DFT results

(2×1) Si(001) with H termination everywhere else, gain peak (mostly the symmetric B-H stretch of BH2 bonded to two Si) in the infrared difference spectrum (after less before, reacting groups only, field normal to the surface, 20 cm-1 line width) of the step B2H6(g) → BH3* + BH3(g) (at the two atoms of one dimer (bare Si and bare Si)), 2.4 nm² cell / r2SCAN+rVV10 (remark: the product may have lower forms) / harmonic wavenumber: 2513 cm-1
HfO2 on (001) Si with a nitrided SiO2 IL, O atom (bonded to 4 Hf at 2.04 to 2.25 Å; 4.5 Å into the amorphous HfO2 from the SiO2/HfO2 interface nearest the channel's upper face) in a stack / PBEsol ΔSCF on HSE06 geometries (remark: atoms' shifts narrowly missed their lab check; one small model of the interface; a final state kept from drawing electrons into an empty level; includes this model's interface dipole) / core-level O 1s binding-energy shift (relative to the mean line inside the amorphous SiO2 on the channel's upper face): -0.91 eV / initial-state part of the O 1s shift (relative to the mean line inside the amorphous SiO2 on the channel's upper face): 0.16 eV / final-state (screening) part of the O 1s shift (relative to the mean line inside the amorphous SiO2 on the channel's upper face): -1.07 eV
N dopant at the O site of amorphous In-Zn-O with cation ratio In:Zn = 1:5, at an O site originally bonded to Zn at 2.08 Å, Zn at 2.08 Å, In at 2.20 Å, In at 2.31 Å / HISS (remark: a learned potential made the glass; not checked against measurements, and a related check on crystals missed; a single hole may be bound too weakly; one site in one model) / effective correlation energy U: -0.16 eV
elementary step AlH(CH3)2I* + TaI4* → Ta(CH3)I4* + AlH(CH3)I* on Al-terminated Al3Ta(110) / harmonic transition-state theory on RPBE//rev-vdW-DF2 (remark: a lower path, on which other bonds change too, may exist; no saddle, as the path falls straight to the products) / log10 of the forward rate constant in s⁻¹ (200 °C, per site at unit coverages): -12.0 / log10 of the forward rate constant in s⁻¹ (300 °C, per site at unit coverages): -8.0 / log10 of the forward rate constant in s⁻¹ (400 °C, per site at unit coverages): -5.2 / log10 of the backward rate constant in s⁻¹ (300 °C, per site at unit coverages): -0.1
AlMe2Cl adsorbed on bare β-Si3N4(10-10), coverage 0.76 per nm², reacted: split into AlCH3 (on N), CH3 (on Si) and Cl (on Si), 1 Al-C and 1 Al-Cl bonds opened / rev-vdW-DF2//r2SCAN+rVV10 (remark: not checked against measurements; counts from the monomer, though the vapour can be largely dimers) / reactive adsorption energy from the gas (negative if exothermic): -7.01 eV
solution-phase reaction CH3COOH + Si(NH2)3(NHSiH3) → Si(NH2)3(OC(O)(CH3)) + SiH3(NH2) (solvent: water), undissociated molecules at 1 mol/L in pure water, no explicit solvent / r2SCAN-D4/SMD//B3LYP-D4 (remark: checked against only a few measurements) / Gibbs energy of reaction at 25 °C: -27.8 kJ/mol
interstitial H at the interfaces of SiO2 with both polar surfaces of 4H-SiC, 1.5 Å into the amorphous SiO2 from interface 2, the C face, (000-1), of 4H-SiC against SiO2, bonded to 2 O at charge +1, bonded to 1 O at charge -1, Fermi level at the VBM of 4H-SiC, against H2 molecules / HSE06 hybrid DFT (remark: one site in one model; not checked against measurements) / formation energy (charge +1): -1.03 eV
Si2Cl6 adsorbate on Mo5Si3(110), Si-terminated / r2SCAN+rVV10//rev-vdW-DF2 (remark: the same calculation in rev-vdW-DF2 missed its lab check) / adsorption energy (negative if bound): -0.55 eV / formation energy (against HCl(g), SiH4(g) and H2(g)): -5.47 eV